According to PBEsol, a (111) film of WFr2Br6 (slab thickness of about 12 Å, surface indexed in the ordered cell) has a work function of 4.00 eV.
At the HSEsol level, a sheet of MoO2Cl2 shows an ionization energy of 9.08 eV.